lanthanum iridium arsenide (LaIrAs) (space group #109) by r2SCAN+rVV10 => formation energy -1.16 eV per atom
AlRhF6 (space group R-3) by DFT (r2SCAN) => formation energy -2.80 eV per atom
chalcopyrite LiGaSe2 by HSE06+D3 => formation energy -1.05 eV per atom
Ta2NbPb (space group P4/nmm) by r2SCAN+rVV10 => formation energy 0.11 eV per atom
palladium gallium phosphide (Pd6Ga2P) (space group #189) by BEEF-vdW => formation energy -0.57 eV per atom
Ba1 Bi1 I1 O2 (space group #129) by r2SCAN+rVV10 => formation energy -1.88 eV per atom
antifluorite K2PtCl6 (space group #225) by r2SCAN+rVV10 => formation energy -1.52 eV per atom [measured: formation enthalpy -1259 kJ/mol, or -1.45 eV/atom (298 K)]
hafnium phosphide (Hf3P2) (space group #62) by DFT (r2SCAN) => formation energy -1.26 eV per atom